Calculated properties

Ordered C-for-Ga substitution (1 per 8 Ga sites) in GaAs in F-43m, #216 (Ga7CAs8 (F-43m), uncharged cell, stretched in the [111] direction with all other strains free to relax) was studied in r2SCAN meta-GGA (remark: run without spin, though a magnetic state lies lower at the highest stress), where its transverse strain (perpendicular to the load and to [1-10], at 10.6% tensile strain) equals -1.8 % and its transverse strain (perpendicular to the load and to [1-10], at 11.2% tensile strain) equals -1.8 %.